[r2SCAN ΔSCF] amorphous InGaZnO4 (cooled at 3 K/ps), Ga atom (with a share of the trapped electrons; neighbours O at 1.88, 1.93 and 1.96 Å; nearest metal Zn at 2.66 Å; 1.68 Å from the defect) at an O vacancy (charge 0; the missing O was bonded to 1 Ga and 2 Zn; nearest metals Zn at 1.5 Å, Ga at 1.7 Å, Zn at 1.9 Å, Zn at 3.2 Å and Zn at 3.5 Å) (remark: not checked against measurements; a learned potential made the glass): XPS chemical shift ΔE_b of the Ga 2p level relative to its mean in the defect-free film = -0.67 eV
[rev-vdW-DF2] α-cristobalite SiO2(101) with 4.9 NH2 per nm², band of the rock of NH2 bonded to Si (one mode per cell) at the reacting site before the step N-H* + SiMe3(NMe2) → N-SiMe3* + HNMe2, 1.6 nm² cell (remark: not checked against measurements; one of several forms of this termination): per-cell infrared absorption intensity for light polarized normal to the surface = 0.2 km/mol